Calculated properties

one Co adatom on Co(0001) with substitutional Ta at x = 0.25 in the first atomic layer was studied in transition-state theory on r2SCAN+rVV10 with RPBE's prefactor (remark: not checked against measurements; the added element's arrangement is assumed), where its single-path hopping rate in the most favorable direction at 25 °C equals 1.4 s⁻¹, its single-path hopping rate in the most favorable direction at 100 °C equals 440 s⁻¹, its single-path hopping rate in the most favorable direction at 250 °C equals 310000 s⁻¹ and its single-path hopping rate in the most favorable direction at 400 °C equals 1.2e+07 s⁻¹.